Calculated properties

1. SiH3(NMe2) adsorbed on fluorinated monoclinic HfO2(001), with 7.6 bridging F per nm², coverage 0.95 per nm², reacted: split into SiC2H8N (on Hf and O) and H (on Hf), 1 Si-H bond opened: RPBE-D3//r²SCAN+rVV10 (remark: not checked against measurements; one of several forms of this termination; the surface is metastable, as it has a lower form; other products may be lower) reactive adsorption energy from the gas (negative if exothermic) -0.82 eV
2. 1,3-dimethylimidazol-2-ylidene adsorbed on amorphous SiO2 with 4.1 OH per nm², coverage 0.69 per nm², reacted: C5H9N2 (with H from the surface, unbound): rev-vdW-DF2//r²SCAN+rVV10 (remark: the same calculation in r2SCAN+rVV10 missed its lab check; one small patch, and a learned potential made the glass; the surface is metastable, as it has a lower form; other products may be lower) reactive adsorption energy from the gas (negative if exothermic) -2.23 eV
3. SiH₄(ads) on clean Ir(111), coverage 0.98 per nm², reacted: split into SiH (on Ir) and 3 × H (on Ir), 3 Si-H bonds opened: rev-vdW-DF2 (remark: the same calculation in r2SCAN+rVV10 missed its lab check) reactive adsorption energy from the gas (negative if exothermic) -3.13 eV
4. GeCl4 adsorbed on bare Si(100), with buckled dimers (p(2×2)), coverage 0.85 per nm², reacted: split into GeCl2 (on Si) and 2 × Cl (on Si), 2 Ge-Cl bonds opened: RPBE-D3//r²SCAN+rVV10 (remark: the same calculation in r2SCAN+rVV10 missed its lab check; other products may be lower) reactive adsorption energy from the gas (negative if exothermic) -4.57 eV